First-principles data

[r2SCAN on HSE06 geometries] wurtzite AlN (P6₃mc), magnesium–sulfur defect pair (Mg_Al–S_N), q = +1, S = 1/2, approximate Cs symmetry: spin population summed over all Al atoms = 0.00 electrons, spin population summed over all Mg atoms = 0.03 electrons, spin population summed over all N atoms = 0.92 electrons, spin population summed over all S atoms = 0.05 electrons
[PBEsol on HSE06 geometries] corundum (Al₂O₃), chlorine–gallium defect pair (Cl_O–Ga_Al), charge state +2, total spin 1/2, approximate point group C1: spin population summed over all Al atoms = -0.01 electrons, spin population summed over all Cl atoms = 0.01 electrons, spin population summed over all Ga atoms = 0.00 electrons, spin population summed over all O atoms = 1.00 electrons